Calculated properties

formula  symmetry  system  theory  remark  hole mass (harmonic mean over directions) [m_e]
CaCO3 (calcium carbonate)  Pnma  +0.8% isotropic strain within the (001) plane  PBEsol  doubtful  2.613